Simulation summary

diamond cubic silicon, niobium in an interstitial position (Nb_i), charge 0, spin 1/2, about C3v symmetry, nucleus: Nb with 10 Si at 2.45 to 2.81 Å, part of the defect and with the most spin
functional: HSE
remark: transition-metal guests' couplings missed their lab check; sensitive to the k-mesh; much of the isotropic part may be the PAW potential's error; the PAW potential put a test molecule's isotropic part far off; the orbital term is left out, and may be large
principal ⁹³Nb hyperfine value (smallest in size): -12.9 MHz
principal ⁹³Nb hyperfine value (middle in size): -97.4 MHz
principal ⁹³Nb hyperfine value (largest in size): -97.4 MHz
core-polarization part of the isotropic ⁹³Nb hyperfine coupling: -17.9 MHz

amorphous indium-gallium oxide (2:1 In:Ga), O atom (bonded to 2 In and 1 Ga at 1.81 to 2.13 Å), defect-free, quenched sample 1
functional: r²SCAN
remark: such values missed their lab check; a learned potential made the glass
quadrupole coupling C_Q of ¹⁷O: 5.96 MHz
field-gradient asymmetry η: 0.44

AsGaIn≡As• near Al2O3 on As-terminated In0.5Ga0.5As(001), 1.3 Å into the In0.5Ga0.5As from interface 1, the upper As-terminated (001) face of In0.5Ga0.5As against Al2O3, total charge 0, reaction: As-H + HF → As-F + H2
functional: r2SCAN+rVV10
remark: one path at one site in one model; an end point may not be fully relaxed; more than one step, with one saddle converged; not checked against measurements
energy of the transition state relative to the neutral passivated site alone and HF in the gas: 1.05 eV

m-HfO2(-111) fluorinated to 18.3 F per nm², reaction Hf* + F* + Hdmae(g) → Hf(dmae)* + HF(g) (dmae = 2-dimethylaminoethoxide) at a top Hf atom (originally bonded to already come out onto the surface, 6.3 Å from its site, and has 6 F), in a rebuilt form of the surface, 1.31 nm² cell
functional: ωB97M-V//r2SCAN+rVV10
remark: not checked against measurements; the surface has many rebuilt forms, and lower ones may exist; the surface is metastable, as it has a lower form
reaction energy of the ligand's uptake: -0.88 eV

single Nb atom on freestanding monolayer 1H-MoS2 with one Mo and its six coordinating S atoms removed
functional: RPBE on r2SCAN+rVV10 geometries
remark: not checked against measurements; the empty opening is metastable; leaving the opening costs more
barrier to pass through the sheet from where it lands: 0.75 eV

isolated neutral Br–Tc diatomic system, lowest electronic state found, relative to the separate atoms
functional: scalar-relativistic r2SCAN
remark: not checked against measurements
interaction energy (0.7 Å apart): 715.8 eV
interaction energy (0.8 Å apart): 445.4 eV
interaction energy (0.9 Å apart): 283.4 eV

reaction MoOF4(g) + 1/2 (CH3)2NNH2(g) → Mo(s) + CO(g) + 1/2 N2(g) + 4 HF(g)
functional: ωB97M-V with measured sublimation enthalpies
remark: this method missed its lab check
reaction enthalpy at 298 K: 0.66 eV

CsCl-type ScAl, r2SCAN structure
functional: LAK + Boltzmann transport with a constant mean free path
remark: not checked against measurements
transverse orbital magnetoresistance Δρ/ρ (averaged over three axes, with field times mean free path at 100 T nm): 0.29 %
transverse orbital magnetoresistance Δρ/ρ (averaged over three axes, with field times mean free path at 1000 T nm): 26 %
longitudinal orbital magnetoresistance Δρ/ρ (averaged over three axes, with field times mean free path at 100 T nm): 0.006 %
longitudinal orbital magnetoresistance Δρ/ρ (averaged over three axes, with field times mean free path at 1000 T nm): 0.17 %

BaZrO3 in its perovskite form, (001) film at +2% biaxial strain, space group Fmmm, pseudocubic axes a ≤ b, single domain at 0 K and fixed strain
functional: r2SCAN+rVV10 with PBEsol's Born charges and ε∞
remark: not checked against measurements
permittivity between fields of ±1 MV/cm (normal to the film): 39.1
polarization induced by 1 MV/cm (normal to the film): 3.37 μC/cm²
energy density stored at 1 MV/cm (normal to the film): 1.69 J/cm³

P4mm BaTiO3(001) ferroelectric capacitor with RuO2-terminated SrRuO3(001) top and bottom electrodes in short circuit, 17 cation planes thick, ending in BaO, at -3% biaxial strain, cubic perovskite SrRuO3 strained to fit the film, abrupt single-domain model
functional: r2SCAN+rVV10
remark: not checked against measurements
lower principal strain of the electrode to fit the film (positive if tensile): -1.9 %
higher principal strain of the electrode to fit the film (positive if tensile): -1.9 %

nitrogen vacancy near the interface of silicon (001) with Si2N2O, 1.7 Å into the amorphous Si2N2O from interface 2, at a site bonded to 3 Si
functional: HSE
remark: one site in one model
net spin moment (charge state +1): 0.00 μB
shortest distance across the vacancy, Si-Si (charge state +1): 2.38 Å

polar orthorhombic (Pca21) HfO2 with In on 6.25% of the cation sites and compensating vacancies on 1.56% of the O sites, (111) film at -2% biaxial strain, one quasi-random Hf30In2O63 cell
functional: DFT-LDA
remark: not checked against measurements
mean static permittivity (at fixed strain): 20.1
static permittivity normal to the film (at fixed strain): 21.3
mean optical permittivity: 5.13
static permittivity along the long axis a (at fixed strain): 17.8
static permittivity along b (at fixed strain): 21.4
static permittivity along the polar axis c (at fixed strain): 21.1

interstitial In in a-Si:H with 10 at.% H, charge +3, Fermi level at mid-gap, mean over cells' lowest sites
functional: DD-PBE0 on r2SCAN geometries
remark: not checked against measurements; a learned potential made the glass; an electronic state is unsure; charge or spin leaves the guest in some cells
solution energy (against a free In atom): -0.54 eV

NO adsorbed on the (110) facet of Mo5Si3 with Si as the terminating layer
functional: optB88-vdW//rev-vdW-DF2
remark: the same calculation in rev-vdW-DF2 missed its lab check
adsorption energy (negative if bound): -2.83 eV
formation energy (against NH3(g), H2O(g) and H2(g)): 1.27 eV

lone Ti adatom at a square-microfaceted A step on Ru(0001)
functional: RPBE
remark: the same calculation in r2SCAN+rVV10 missed its lab check on metal adatoms
adsorption energy at the step's foot, from the free atom (negative if bound): -6.272 eV

Si dangling bond (backed by two Ge and one Si) with added O near the interface of HfO2/SiO2 on Si0.75Ge0.25(001) strained to Si, 0.6 Å into the Si0.75Ge0.25 from interface 4, the lower (001) face of Si0.75Ge0.25 against SiO2
functional: r²SCAN
remark: one site in one model; the site was built around H, so may be tight; a lower structure may be missing; the passivant also bonds to other atoms; not checked against measurements
binding energy (positive if bound) relative to a free O atom (charge -1 before and after): 7.77 eV
binding energy (positive if bound) relative to a free O atom (Fermi level at the VBM of Si0.75Ge0.25): 7.49 eV
binding energy (positive if bound) relative to a free O atom (Fermi level at mid-gap of Si0.75Ge0.25): 7.77 eV
binding energy (positive if bound) relative to a free O atom (Fermi level at the CBM of Si0.75Ge0.25): 7.77 eV

methylated amorphous SiO2 with 2.8 × 10¹⁴ Si-CH3/cm² and 1.4 × 10¹⁴ OH/cm² (SiOCH model), reaction O-H* + SiMe3(NEt2) → O-SiMe3* + HNEt2 (SiMe3(NEt2) = (diethylamino)trimethylsilane), 1.45 nm² cell, gas at 10 Pa
functional: transition-state theory on HSE06-D3(BJ)//r2SCAN+rVV10
remark: r2SCAN+rVV10 missed its lab check on sticking probabilities; one patch of a glass that a learned potential made; the slab may have a lower form
Arrhenius activation energy of the reaction from the adsorbed state (250 °C): 0.59 eV
log10 of the rate constant of the reaction from the adsorbed state in s⁻¹ (250 °C): 6.0
log10 of the reverse rate constant in s⁻¹ (250 °C): -0.7
log10 of the reaction probability per collision (250 °C): -4.9

the gas-phase dissociative electron attachment e⁻ + AlCl2(SMe) → AlCl2 + SMe⁻
functional: ωB97M-V//ωB97X-D3(BJ)
remark: not checked against measurements
thermochemical threshold energy at 0 K: 2.03 eV

wurtzite aluminum nitride in No. 186, defect pair of a germanium-for-aluminum substitution and a silicon-for-aluminum substitution (Ge_Al–Si_Al), charge 0, Cs symmetry, local vibrational mode: the only one, mainly a stretch of N-Si
functional: r²SCAN
harmonic wavenumber: 967 cm-1
harmonic wavenumber (³⁰Si in place of ²⁸Si at the defect's Si): 962 cm-1
harmonic wavenumber (¹⁵N in place of ¹⁴N at an N 1.71 Å from the defect's Si): 946 cm-1

IGZO in No. 10, rhodium-for-gallium substitution (Rh_Ga), with its cations ordered, in its lowest form at each charge
functional: HSE
remark: the supercell may bias an open shell's anisotropy; not checked against measurements
transition level above the valence band top at a hydrostatic volume change of -1.5% (+1/0): 1.485 eV
transition level above the valence band top at a hydrostatic volume change of +1.5% (+1/0): 1.509 eV
transition level above the valence band top at -2% biaxial strain in the (001) plane (+1/0): 1.686 eV
transition level above the valence band top at +2% biaxial strain in the (001) plane (+1/0): 1.367 eV
transition level above the valence band top at -1% strain under uniaxial stress along [100] (+1/0): 1.543 eV
transition level above the valence band top at +1% strain under uniaxial stress along [100] (+1/0): 1.452 eV

SiGe (F-43m) with Bi on 3.12% of the Ge sites (7.3×10²⁰ cm⁻³), ordered alloy, periodic array of neutral dopants, at the undoped r2SCAN lattice, no spin-orbit coupling
functional: TASK on r2SCAN geometries
remark: not checked against measurements
Fermi level above the conduction band edge (undoped host with as many electrons in rigid bands): 0.237 eV
density of states at the Fermi level (undoped host with as many electrons in rigid bands): 4.6e+21 per eV per cm³

hydrogenated amorphous silicon carbide (a-SiC:H, 42 at.% H, Si40C44H60 cell), reaction Si-H + H2O → Si-OH + H2 of one molecule with one Si-H bond, at one 1.48 Å bond picked as typical, with the attacked Si bonded to H at 1.48, C at 1.85, C at 1.87 and C at 1.89 Å, and the leaving H to 1 Si
functional: PBE0-D3(BJ) on r2SCAN+rVV10 geometries
remark: the glass is a bond-switching model
calculated gap of the cell at Γ (before the molecule comes): 4.57 eV
calculated gap of the cell at Γ (with the molecule beside it, before it reacts): 4.56 eV
calculated gap of the cell at Γ (at the transition state): 4.60 eV
calculated gap of the cell at Γ (in the product): 4.60 eV

MoOCl3 + NH3 → Mo(NH2)(OH)Cl3 (addition, gas phase)
functional: PBE0-D3(BJ)//ωB97X-D3(BJ)
remark: not checked against measurements
activation enthalpy at 298 K (from separated reactants, doublet path): 86.6 kJ/mol

the reaction PH3* → PH2* + H* on Co/Si-terminated CoSi(100)
functional: rev-vdW-DF2
remark: the saddle is mainly another motion than the bond's breaking
P-H distance in the transition state (breaking bond): 1.61 Å
magnitude of the transition state's imaginary frequency (rigid slab): 64 cm-1
net Bader charge on the adsorbate in the transition state: -0.08 e
zero-point correction to the forward barrier: -0.07 eV